Task: estimate the transition-state theory on optB88-vdW//r2SCAN+rVV10 result for the reaction O-H* + Ru(PhEt)(Et-chd) → O-Ru(Et-chd)(PhEt·H)* (Ru(PhEt)(Et-chd) = (1-ethyl-1,4-cyclohexadiene)(ethylbenzene)ruthenium) on amorphous SiO2 film surface with an areal OH density of 4.1/nm² (1.45 nm² cell, gas at 10 Pa) (remark: r2SCAN+rVV10 missed its lab check on sticking probabilities; a lower path may exist; an approximate top, which may be no true saddle; one patch of a glass that a learned potential made; the adsorbed and transition states count from slightly different forms of the surface; the product can fall back, so it assumes a further step that takes 1 s; the slab has a lower form; with estimated vibrations).
Answer: log10 of the net rate per site in s⁻¹, ignoring competing reactions (150 °C) -4.0, log10 of the net rate per site in s⁻¹, ignoring competing reactions (250 °C) -4.5, log10 of the net rate per site in s⁻¹, ignoring competing reactions (350 °C) -6.2 and log10 of the net rate per site in s⁻¹, ignoring competing reactions (450 °C) -7.5

Task: estimate the transition-state theory on r2SCAN+rVV10 result for the reaction N-H* + Ru(tmm)(CO)3 → N-Ru(CO)3(tmm·H)* (Ru(tmm)(CO)3 = tricarbonyl(trimethylenemethane)ruthenium) on amorphous Si3N4 with 4.3 NH2 and 4.3 NH per nm² (1.16 nm² cell, gas at 10 Pa) (remark: this method missed its lab check on sticking probabilities; its edge-sharing tetrahedra may be unusually reactive; one patch of a glass that a learned potential made; the adsorbed and transition states count from slightly different forms of the surface; the product can fall back, so it assumes a further step that takes 1 s; the reference surface relaxed to a lower form; the saddle may be that of another motion; the slab has a lower form; with estimated vibrations).
Answer: log10 of the net rate per site in s⁻¹, ignoring competing reactions (150 °C) -9.6, log10 of the net rate per site in s⁻¹, ignoring competing reactions (250 °C) -10.4, log10 of the net rate per site in s⁻¹, ignoring competing reactions (350 °C) -10.9 and log10 of the net rate per site in s⁻¹, ignoring competing reactions (450 °C) -11.2

Q: What does transition-state theory on optB88-vdW//r2SCAN+rVV10 give for the reaction Ru(chd)(CO)3 → C9H7O3Ru* + H* (by C-H scission; Ru(chd)(CO)3 = tricarbonyl(1,3-cyclohexadiene)ruthenium) at a full inhibitor layer of 3-hexyne (bound by hexyne → C6H9* + ½ H2; 3.2 per nm²) on clean (0001) surface of ruthenium (1.57 nm² cell, gas at 10 Pa) (remark: not checked against measurements; a product has no bond to the surface, and might desorb; an unconfirmed saddle; assumes that the H is carried off; the inhibitors move aside, over an unknown barrier; with estimated vibrations)?
A: The log10 of the net rate per site in s⁻¹, ignoring competing reactions (150 °C) is -21.3, the log10 of the net rate per site in s⁻¹, ignoring competing reactions (250 °C) is -18.0 and the log10 of the net rate per site in s⁻¹, ignoring competing reactions (350 °C) is -15.7.